First-principles data

Q: What does HSE06 give for LiNbO3-type zinc metagermanate (R3c)?
A: The calculated minimum direct energy gap is 3.78 eV and the calculated SOC-corrected band gap is 3.77 eV.

Q: What does HSE06 give for In2TeSe4 (I4/m)?
A: The calculated minimum direct energy gap is 2.21 eV.